Computed values

crystal  case  theory  result
saddle point for gas-phase formation of W(GeH2F)F5 from WF6 and GeH2 by insertion  step 1 of the 2-step singlet mechanism  ωB97X-D3(BJ)  d(W–F) for the bond broken by the reaction 1.90 Å; Mayer bond order of the W–F bond broken in the reaction 0.85; W–Ge distance (bond formed in the reaction) 3.38 Å; MBO(W–Ge) for the bond formed during the reaction 0.17; Ge–F distance (bond formed in the reaction) 2.34 Å; MBO(Ge–F) for the bond formed during the reaction 0.13
product complex (PC) for the abstraction WOF4(g) + GeH3(g) → WOF3(g) + GeH3F(g)  S = 1/2  ωB97X-D3(BJ)  d(W–F) for the bond broken by the reaction 2.16 Å; Mayer bond order of the W–F bond broken in the reaction 0.30; Ge–F distance (bond formed in the reaction) 1.83 Å; MBO(Ge–F) for the bond formed during the reaction 0.64
pre-abstraction complex for WF6 + GeH3 → WF5 + GeH3F (gas phase)  S = 1/2  ωB97X-D3(BJ)  d(W–F) for the bond broken by the reaction 1.84 Å; Mayer bond order of the W–F bond broken in the reaction 1.07; Ge–F distance (bond formed in the reaction) 3.42 Å; MBO(Ge–F) for the bond formed during the reaction 0.00
pre-reactive complex for gas-phase ligand exchange between WOF4 and Al(CH3)2Cl to form WOClF3 and Al(CH3)2F  multiplicity = 1  ωB97X-V  d(W–F) for the bond broken by the reaction 1.85 Å; Mayer bond order of the W–F bond broken in the reaction 1.07; d(Al–Cl) for the bond broken by the reaction 2.36 Å; Mayer bond order of the Al–Cl bond broken in the reaction 0.52; W–Cl distance (bond formed in the reaction) 2.51 Å; MBO(W–Cl) for the bond formed during the reaction 0.65